First-principles data

Ba2PbF6 (Immm); LDA (remark: doubtful: it includes the strain energy of another functional's geometry); formation enthalpy -3.59 eV atom⁻¹
LiNaMoO4 (I-4); r2SCAN; formation enthalpy -2.21 eV atom⁻¹
Zr2AgGa (P4/mmm, no. 123); r2SCAN+rVV10; formation enthalpy -0.34 eV atom⁻¹
Hf2CS MAX phase (P63/mmc); PBEsol; formation enthalpy -1.45 eV atom⁻¹
MgAgP (P4/nmm, no. 129); r2SCAN; formation enthalpy -0.33 eV atom⁻¹
Y2Au2In (Cmmm, no. 65); r2SCAN; formation enthalpy -0.87 eV atom⁻¹
Cd5Sn3Se8 (R-3m, no. 166); r2SCAN; formation enthalpy -0.56 eV atom⁻¹
Sc2RuCu2 (I4/mmm); PET-OMat-S (machine-learned potential); formation enthalpy -0.42 eV atom⁻¹
SrAg2Se2 (R-3m, no. 166); N12; formation enthalpy -0.68 eV atom⁻¹
YAl2GaN4 (Pm, no. 6); HSE06; formation enthalpy -1.12 eV atom⁻¹
NaAg3Cl2I2 (C2, no. 5); SG4 (remark: doubtful: it includes the strain energy of another functional's geometry); formation enthalpy -0.59 eV atom⁻¹
CsHgF (P4/nmm); PBEsol; formation enthalpy -1.69 eV atom⁻¹
CsRb3N6I2 (P4, no. 75); r2SCAN; formation enthalpy -0.75 eV atom⁻¹
MgY3O (Pm-3m, no. 221); HSE06; formation enthalpy -1.25 eV atom⁻¹
Hg2Zn2STe3 (Pm, no. 6); PBEsol+D3; formation enthalpy -0.19 eV atom⁻¹
CdMg3SeTe3 (P3m1, no. 156); HSE06; formation enthalpy -1.00 eV atom⁻¹
RaPtBr6 (R-3m, no. 166); optB86b-vdW; formation enthalpy -1.29 eV atom⁻¹
LaAlGa2O6 (R-3); r2SCAN+D3(BJ)-ATM; formation enthalpy -2.79 eV atom⁻¹
SnGe2SiO8 (P2/m, no. 10); HSE06; formation enthalpy -1.88 eV atom⁻¹
Sn2Si3Ge5 (R3m, no. 160); HSE06; formation enthalpy 0.09 eV atom⁻¹
ScAgTe2 (P-3m1, no. 164); BEEF-vdW; formation enthalpy -0.78 eV atom⁻¹
HfZr2Pt3Sn3 (Amm2, no. 38); LDA (remark: doubtful: it includes the strain energy of another functional's geometry); formation enthalpy -0.82 eV atom⁻¹
InAl2AsSb2 (P3m1); optB86b-vdW; formation enthalpy -0.15 eV atom⁻¹
PdNiP (P-62m, no. 189); SevenNet-l3i5 (machine-learned potential); formation enthalpy -0.48 eV atom⁻¹